Calculated properties

compound, symmetry, system, functional, remark, result
m-hafnia, -, "Li interstitial next to a Sn-on-Hf substitution, charge -1", r2SCAN meta-GGA, -, "average Bader charge of 2 Hf atoms 3.0 Å from the defect center 2.63 e; O Bader charge (one atom, 3.0 Å from the defect center) -1.30 e; O Bader charge (one atom, 3.1 Å from the defect center) -1.34 e; O Bader charge (one atom, 3.3 Å from the defect center) -1.30 e; O Bader charge (one atom, 3.4 Å from the defect center) -1.30 e; Hf Bader charge (one atom, 4.1 Å from the defect center) 2.63 e"
HfZrO4 (HZO), "Pc, monoclinic", "Sr-on-Hf substitution next to a C-on-O substitution, polar orthorhombic phase, Hf and Zr in alternate (001) planes, charge -2, on the O site with 2 Hf at 2.12 to 2.24 Å and 2 Zr at 2.15 to 2.26 Å, atom: Hf with 6 O at 2.03 to 2.27 Å and 1 C at 2.11 Å, 2.1 Å from the defect", r2SCAN meta-GGA, -, QTAIM atomic charge of Hf in the ground state 2.48 e; shift in the QTAIM atomic charge of Hf from its value in the defect-free crystal -0.18 e
"TiN(111), with a full layer of NH in the places of the next N", -, "Hf atom (bonded to 4 Cl, and to 2 N of the surface) of intact adsorbed HfCl4, coverage 1.08 per nm²", r2SCAN on r2SCAN+rVV10 geometries, an idealized termination, "Q_Bader of Hf (ground state) 2.42 e; Bader charge on Hf in the core-hole state, including the charge of the hole 2.29 e; Bader electron gain ΔN of the adsorbate in response to core ionization (overestimates the transferred charge) 0.81"